First-principles data

Within r2SCAN+rVV10, NH3 on an otherwise clean Cu(111) surface (adsorbed as the whole molecule, 1.14 per square nanometre) is found to have a minimum N-Cu distance between adsorbate N and surface Cu of 2.08 angstrom and a largest adsorption-induced change in N-H bond length of 0.002 angstrom.